Simulation summary

Within HSE06 hybrid DFT, Ba2CaSi6 in R-3 (remark: doubtful: it includes the strain energy of another functional's geometry) is found to have a mixing enthalpy with respect to P-3m1 BaSi<sub>2</sub> and P-3m1 CaSi<sub>2</sub> of 9.003 meV atom⁻¹.